DFT results

polar o-phase (Pca21) ZrO2 (101) film with 8 layers of metal ions and vacuum on both sides, c as the polar axis, uptake of 3 HF per surface in a 37 Å² cell by r2SCAN+rVV10 (remark: not checked against measurements; it may have no barrier to the lower form; only metastable) -> polar displacement at the film centre normalised to bulk, projected on the bulk polarisation direction 52 %, size of the in-plane polar shift between the cation and anion sublattices in the middle of the film 0.145 Å, mid-slab polar offset of cations from anions in the direction of the positive surface 0.069 Å
polar o-phase (Pca21) Hf0.5Zr0.5O2 (111) film with 5 layers of metal ions and vacuum on both sides, polar axis c, Hf and Zr in alternate planes, in-plane lattice relaxed, with areas as cut, bare by r2SCAN+rVV10 (remark: not checked against measurements) -> polar displacement at the film centre normalised to bulk, projected on the bulk polarisation direction 78 %, size of the in-plane polar shift between the cation and anion sublattices in the middle of the film 0.226 Å, mid-slab polar offset of cations from anions in the direction of the positive surface 0.064 Å